AlGa₄Sb₂As₃ (space group Cm) by PET-OMAD-S (machine-learned potential) → G_VRH 33.73 GPa, polycrystalline Young's modulus (Hill) 84.55 GPa, ω_max(Γ) of the simulation cell 343.7 cm⁻¹, energy relative to the composition-weighted average of Al₅Sb₂As₃ and Ga₅Sb₂As₃ in their Cm forms -2.066 meV/atom, Hill-averaged Poisson ratio 0.253, empirical Vickers hardness estimate 5.093 GPa
RbAlSbH (space group P3m1) by HLE17 (remark: doubtful) → orientationally averaged effective hole mass (harmonic average) 0.271 m_0
YScInN3 (space group I4mm) by DSH → calculated band gap 1.9 eV
BaPbHf₂O₆ (space group Imm2) by MS-B86bl → volume per atom 15 Å3/atom